Ag1 Al1 Y1 (Imm2) was studied in PBEsol, where its volume equals 20.9 Å³/atom. C1 Se2 (Pa-3) was studied in HSE06 (remark: doubtful: it includes the strain energy of another functional's geometry), where its energy relative to the Cmce structure equals 1060 meV/atom.